First-principles data

According to DFT (r2SCAN), a V_{Sn}^× center in monoclinic Ag3Cu3AlSn in Pm (32-atom simulation cell) has an average displacement of first-nearest-neighbor atoms away from the defect site of -0.061 Å and a max. displacement of host atoms of 0.505 Å.
According to DFT (r2SCAN), a V_{Na}^× center in rhombohedral NaLiTa2O6 in R3 (40-atom simulation cell) has an average displacement of first-nearest-neighbor atoms away from the defect site of 0.034 Å and a max. displacement of host atoms of 0.289 Å.
At the DFT-PBE level, a Ti_{Hf}^× center in monoclinic ordered Hf0.5Ti0.5S2 in Pc (24-atom simulation cell) shows an average displacement of first-nearest-neighbor atoms away from the defect site of -0.060 Å and a max. displacement of host atoms of 0.090 Å.
At the DFT-PBE level, a V_{B}^× center (site 2 of 2) in monoclinic MgHgB4C4 in P2/m (40-atom simulation cell) shows an average displacement of first-nearest-neighbor atoms away from the defect site of 0.178 Å and a max. displacement of host atoms of 1.621 Å.
According to DFT-PBEsol, a V_{As}^× center (site 1 of 3) in monoclinic B2NAs in Pm (24-atom simulation cell) has an average displacement of first-nearest-neighbor atoms away from the defect site of -0.310 Å and a max. displacement of host atoms of 0.587 Å.
According to DFT (LDA), a V_{O}^× center (site 3 of 4) in monoclinic sodium indium tungstate in P2 (24-atom simulation cell) has an average displacement of first-nearest-neighbor atoms away from the defect site of -0.165 Å and a max. displacement of host atoms of 0.720 Å.
According to DFT-PBE, a V_{Mg}^× center (site 2 of 2) in trigonal Mg4GeSiO8 in P3m1 (28-atom simulation cell) has an average displacement of first-nearest-neighbor atoms away from the defect site of 0.076 Å and a max. displacement of host atoms of 0.084 Å.
According to DFT-PBEsol, a V_{Ru}^× center in rhombohedral RuPdSi4 in R-3m (24-atom simulation cell) has an average displacement of first-nearest-neighbor atoms away from the defect site of -0.163 Å and a max. displacement of host atoms of 0.491 Å.